Simulation summary

formula, space group, system, method, remark, result
PbBi4S7, "Cm, no. 8", -, r²SCAN+rVV10, -, ΔEf -0.5 eV/atom
C38H32O4Si4, "P-1, no. 2", -, HSE06, -, calculated lowest direct bandgap 3.71 eV; calculated energy gap including spin-orbit interaction 3.54 eV
CuUBr6, "C2, no. 5", -, HSE06, -, calculated band gap Eg 1.8 eV
SrAuIn5, "P4/mmm, no. 123", -, r2SCAN, "metallic, and in good metals electrons carry most of the heat", K/G 2.75; speed of longitudinal sound waves 3.04 km/s; vt 1.51 km/s; vm 1.69 km/s; Debye temperature TD 170 K; minimum lattice thermal conductivity κ_min 0.38 W/m·K
C5H2N4, "Pca21, no. 29", -, r²SCAN+rVV10, -, average volume of carbon atoms by Bader partitioning 8.8 Å³; average volume of hydrogen atoms by Bader partitioning 2.4 Å³; average volume of nitrogen atoms by Bader partitioning 19.7 Å³
Ti3AuC, "Pm-3m, no. 221", -, r2SCAN, -, lightness (L*) 79; colour parameter a* -2; color parameter b* 7; metric chroma C*ab 7
ScNiRhPd, "Pmmm, no. 47", -, r2SCAN, -, m(Sc) -0.07 μ_B; m(Ni) 0.77 μ_B; m(Rh) 0.36 μ_B; m(Pd) 0.15 μ_B
Sr2CuPdO5, "Cmc21, no. 36", -, r²SCAN+U, -, average volume of strontium atoms by Bader partitioning 15.6 Å³; average volume of copper atoms by Bader partitioning 11.0 Å³; average volume of palladium atoms by Bader partitioning 11.9 Å³; average volume of oxygen atoms by Bader partitioning 12.7 Å³
C5H4O3, "P21/c, no. 14", -, r²SCAN+rVV10, -, energy above the convex hull 250 meV per atom; cohesive energy per atom 5.16 eV/atom; volumetric mass density 1.65 g/cm3
NiPt2Zn8, "Immm, no. 71", -, r2SCAN, -, DOS(EF) 0.25 per eV per atom
Ag3NbO4, "Pmn21, no. 31", -, HSE06, -, calculated lowest direct bandgap 2.50 eV; calculated energy gap including spin-orbit interaction 2.49 eV
Y2RuPdC, "P4/mmm, no. 123", -, r2SCAN, -, 2p orbital population per C atom (occupied states) 3.2; DOS-weighted average of E − EF over occupied C 2p states -3.49 eV
BaSrRu2Si2, "P4mm, no. 99", -, r²SCAN+rVV10, -, lightness (L*) 64; colour parameter a* 2; color parameter b* -5; metric chroma C*ab 5
Y3Fe4Si4, "I-43m, no. 217", -, r2SCAN, -, average volume of yttrium atoms by Bader partitioning 15.9 Å³; average volume of iron atoms by Bader partitioning 14.1 Å³; average volume of silicon atoms by Bader partitioning 21.0 Å³
C6H4CaN2O5, "P21/c, no. 14", -, r²SCAN+rVV10, -, elastic tensor component C46 4.5 GPa
ZrNi2In5, "I4/mmm, no. 139", -, r2SCAN, -, 4d orbital population per Zr atom (occupied states) 3.3; DOS-weighted average of E − EF over occupied Zr 4d states -1.92 eV; 3d orbital population per Ni atom (occupied states) 9.0; DOS-weighted average of E − EF over occupied Ni 3d states -1.72 eV; 5s orbital population per In atom (occupied states) 1.1; DOS-weighted average of E − EF over occupied In 5s states -6.17 eV
LaCu2ScO2Se2, "P4mm, no. 99", -, HSE06, -, calculated band gap Eg 1.9 eV
CsKVS3, C2/m, -, r²SCAN+rVV10 shifted to the HSE06 gap, -, n(0) 2.12; optical dielectric constant 4.47; real part of the complex refractive index at 589 nm 2.34; static electronic birefringence 0.308; 589 nm birefringence 0.569; threshold energy for direct absorption of 1 per micrometer 2.14 eV
TlMnCl3, Pnma, -, HSE06, -, calculated band gap Eg 3.7 eV
BaIrSn2Ge, "I4mm, no. 107", -, r2SCAN, -, ρλ along the worst axis 29.9 ×10⁻¹⁶ Ω m²
CrRu2Ir, "P4/mmm, no. 123", -, r2SCAN, -, reflectivity for light of wavelength 450 nm 67 %; reflectivity for light of wavelength 550 nm 66 %; reflectivity for light of wavelength 633 nm 65 %; reflectivity for light of wavelength 650 nm 65 %
NdTbO2(CN2), P3m1, -, r2SCAN, 4f levels left out, calculated band gap Eg 4.2 eV
SrPdAgSb2, P4/nmm, 121Sb Mössbauer spectrum, r2SCAN, -, average isomer shift relative to InSb 0.10 mm/s
Ba2Sr2Au, "P4/mmm, no. 123", -, r2SCAN, -, ωp 2.31 eV; root mean square (RMS) electron velocity on the Fermi surface 3.50 ×10⁵ m/s; figure of merit ρ0λ 34.7 ×10⁻¹⁶ Ω m²; lowest free-carrier plasma energy 2.21 eV; maximum plasma frequency 2.49 eV; product of bulk resistivity and mean free path (ρ0λ) along the optimal axis 27.6 ×10⁻¹⁶ Ω m²